Simulation summary

Q: What does DFT (PBE) give for the (110) surface of TaRuNiAl [P4mm] (6.4 Å film)?
A: The mean distance to the nearest neighbour is 2.555 Å, the distance between the film's outermost nuclei is 4.470 Å and the shortest distance between two atoms is 2.461 Å.

Task: estimate the DFT (PBEsol) result for a (100) slab of TiGa$_{3}$ (thickness ~8 Å, Si replacing the outermost Ga atoms).
Answer: mean distance to the nearest neighbour 2.606 Å, height between the outermost atoms 5.857 Å and distance from a replaced site to the nearest atom of the rest of the film 2.581 Å

Q: What does DFT (PBE) give for the LaIn$_{3}$ (111) surface [Pm$\bar{3}$m] (11.1 Å slab)?
A: The mean distance to the nearest neighbour is 3.300 Å, the distance between the film's outermost nuclei is 8.285 Å and the shortest distance between two atoms is 3.204 Å.

Q: What does PBE+D3(BJ) give for a freestanding sheet of InGaSSe [P3m1] (layer count 1)?
A: The mean distance to the nearest neighbour is 2.514 Å, the height between the outermost atoms is 5.052 Å and the lattice constant a is 3.798 Å.

Q: What does DFT (PBEsol) give for a (111) film of Ni3Fe (about 8 Å thick, with Pd for the outermost Ni) (remark: doubtful)?
A: The mean distance to the nearest neighbour is 2.444 Å, the height between the outermost atoms is 6.489 Å and the distance from a replaced site to the nearest atom of the rest of the film is 2.485 Å.

Task: estimate the DFT (PBEsol) result for the In$_{2}$NAs (11$\bar{2}$0) surface [R3m] (7.7 Å slab).
Answer: mean distance to the nearest neighbour 2.244 Å, distance between the film's outermost nuclei 7.130 Å and shortest distance between two atoms 2.088 Å

Q: What does DFT (PBE) give for the MoCoSi (110) surface [F$\bar{4}$3m] (7.8 Å slab)?
A: The mean distance to the nearest neighbour is 2.322 Å, the distance between the film's outermost nuclei is 6.095 Å and the shortest distance between two atoms is 2.262 Å.

Q: What does DFT (PBEsol) give for the TaNbN$_{2}$ (11$\bar{2}$0) surface [P$\bar{6}$m2] (4.4 Å slab)?
A: The mean distance to the nearest neighbour is 2.094 Å, the distance between the film's outermost nuclei is 2.771 Å and the shortest distance between two atoms is 2.039 Å.

Task: estimate the DFT (PBE) result for a (100) slab of Y$_{3}$Ag$_{2}$ (thickness ~8 Å, Au replacing the outermost Ag atoms).
Answer: mean distance to the nearest neighbour 2.977 Å, height between the outermost atoms 6.432 Å and distance from a replaced site to the nearest atom of the rest of the film 2.973 Å

Q: What does DFT-LDA give for the Co$_{2}$NiSi$_{6}$ (001) surface [Immm] (11.2 Å slab)?
A: The mean distance to the nearest neighbour is 2.280 Å, the distance between the film's outermost nuclei is 9.440 Å and the shortest distance between two atoms is 2.240 Å.

Q: What does DFT (PBEsol) give for the Zn$_{5}$S$_{2}$Se$_{2}$Te (11$\bar{2}$0) surface [R3m] (7.9 Å slab)?
A: The mean distance to the nearest neighbour is 2.352 Å, the distance between the film's outermost nuclei is 7.107 Å and the shortest distance between two atoms is 2.242 Å.

Q: What does DFT (PBE) give for the YZnAsO (100) surface [P4/nmm] (7.9 Å slab)?
A: The mean distance to the nearest neighbour is 2.314 Å, the distance between the film's outermost nuclei is 6.142 Å and the shortest distance between two atoms is 2.109 Å.

Q: What does DFT (PBEsol) give for the MnP-type PtSi (010) surface (5.4 Å slab)?
A: The mean distance to the nearest neighbour is 2.383 Å, the distance between the film's outermost nuclei is 3.503 Å and the shortest distance between two atoms is 2.366 Å.

Q: What does DFT (PBE) give for the (11-20) surface of In2CO [P3m1] (7.4 Å film)?
A: The mean distance to the nearest neighbour is 2.156 Å, the distance between the film's outermost nuclei is 6.108 Å and the shortest distance between two atoms is 2.116 Å.

Q: What does DFT (PBE) give for the CrMoN$_{2}$ (10$\bar{1}$0) surface [P6$_{3}$/mmc] (12.0 Å slab) (remark: doubtful)?
A: The mean distance to the nearest neighbour is 2.041 Å, the distance between the film's outermost nuclei is 11.04 Å and the shortest distance between two atoms is 1.950 Å.

Task: estimate the DFT (PBE) result for a sheet of Pb4SO3.
Answer: mean distance to the nearest neighbour 2.401 Å, height between the outermost atoms 2.452 Å, lattice constant a 6.096 Å, mean distance from O to its 4 nearest neighbours 2.430 Å and mean distance from S to its 4 nearest neighbours 2.645 Å

Task: estimate the PBE+D3(BJ) result for a freestanding sheet of Janus PtSSe [P3m1] (layer count 1).
Answer: mean distance to the nearest neighbour 2.442 Å, height between the outermost atoms 2.573 Å and lattice constant a 3.619 Å

Q: What does DFT (PBE) give for the (0001) surface of K3P [P63/mmc] (15.2 Å film)?
A: The mean distance to the nearest neighbour is 3.345 Å, the distance between the film's outermost nuclei is 13.65 Å and the shortest distance between two atoms is 3.300 Å.

Q: What does DFT (PBE) give for the Ga$_{3}$Al$_{3}$As$_{2}$PSb$_{3}$ (10$\bar{1}$0) surface [P31m] (12.5 Å slab)?
A: The mean distance to the nearest neighbour is 2.493 Å, the distance between the film's outermost nuclei is 11.39 Å and the shortest distance between two atoms is 2.394 Å.

Q: What does rev-vdW-DF2 give for a freestanding sheet of 2H-VTe$_{2}$ (layer count 1)?
A: The mean distance to the nearest neighbour is 2.707 Å, the height between the outermost atoms is 3.505 Å and the lattice constant a is 3.574 Å.

Task: estimate the DFT (PBEsol) result for the LaVN$_{2}$F$_{2}$ (110) surface [Imma] (8.0 Å slab).
Answer: mean distance to the nearest neighbour 1.872 Å, distance between the film's outermost nuclei 7.481 Å and shortest distance between two atoms 1.638 Å

Task: estimate the DFT (PBE) result for the zinc blende ZnS (110) surface (15.4 Å slab).
Answer: mean distance to the nearest neighbour 2.323 Å, distance between the film's outermost nuclei 13.75 Å and shortest distance between two atoms 2.275 Å

Task: estimate the DFT-LDA result for the NaNCO (11$\bar{2}$0) surface [R3m] (3.5 Å slab).
Answer: mean distance to the nearest neighbour 1.443 Å, distance between the film's outermost nuclei 1.862 Å and shortest distance between two atoms 1.183 Å

Task: estimate the r2SCAN meta-GGA result for the In$_{5}$P$_{2}$AsSb$_{2}$ (11$\bar{2}$0) surface [R3m] (8.7 Å slab).
Answer: mean distance to the nearest neighbour 2.622 Å, distance between the film's outermost nuclei 7.718 Å and shortest distance between two atoms 2.518 Å